{"compound": "Sb at the (10-11)[1-210] symmetric tilt grain boundary of hcp Ru", "system": "solute on the Ru site 2.3 Å away from the interface plane, boundary area of 0.66 nm² per solute atom", "method": "DFT-r2SCAN", "remark": "this method missed its lab check", "segregation energy relative to a substitutional site in bulk Ru (negative = favorable segregation) [eV]": -0.19}